Calculated properties

a-InGaZnO4 model prepared by cooling at 3 K/ps, O atom (of those within 4 Å) whose 1s level changes most at an O vacancy holding two H (charge 0) by HSE06 on r2SCAN geometries (remark: such values missed their lab check; a learned potential made the glass; some sites include a lasting rearrangement of the glass) -> size of the quadrupole coupling C_Q of ¹⁷O (mean over 7 sites) 4.82 MHz, size of the quadrupole coupling C_Q of ¹⁷O (lowest of 7 sites) 2.33 MHz, size of the quadrupole coupling C_Q of ¹⁷O (highest of 7 sites) 6.44 MHz, scatter (1σ) of the size of the quadrupole coupling C_Q of ¹⁷O (over 7 sites) 1.68 MHz